Simulation summary

HSE06 predicts that Al2Zr3P8O24F10 [P-1] has a theoretical energy band gap of 6.31 eV.
r2SCAN+rVV10 predicts that CuMgNiCoSe4 [P21/m] has a volumetric mass density of 5.70 g/cm^3, a decomposition energy (negative if stable) of 190 meV/atom, a crystal binding energy relative to isolated atoms of 3.76 eV per atom and a DOS(E_F) of 0.40 per eV per atom.
r2SCAN predicts that AsCo2O5 [No. 15] has a bulk modulus B_0 of 126 GPa.
r2SCAN predicts that Ga3AlO6 [P-1] has a formation energy per atom of -2.39 eV per atom.